First-principles data

spinel Y₂CdTe₄
functional: HSE06
theoretical direct band gap: 0.70 eV

NaAsSeS in Cc, #9
functional: r2SCAN+rVV10
net magnetization: 0.00 μ_B/atom

K₂Ta₃Se₆ in P6̄2m, #189
functional: PBE
E_form: -0.97 eV atom⁻¹

TlEr₃(C₂O₄)₂(HPO₃)₄·8H₂O in P1, #1
functional: r2SCAN
E_form: -1.65 eV atom⁻¹

Na₂Tb₂ThCl₁₂ in P1, #1
functional: r2SCAN+rVV10
density ρ: 4.28 g cm⁻³
energy relative to competing phases: 8 meV atom⁻¹

KY₂Ga₆ in P6/mmm, #191
functional: PBE
volume: 23.9 Å³/atom

ThMnGe in P4/nmm, #129
functional: r2SCAN
maximum atomic magnetic moment μ_max: 3.71 μ_B
spontaneous magnetization: 0.00 T
absolute spin polarisation at the Fermi level: 0.0 %
energy by which FM order is favored over the best competing order: -141 meV per magnetic atom

AsTe₃ in P2/m, #10, spin-unpolarized
functional: r2SCAN+rVV10
E_form: 0.06 eV atom⁻¹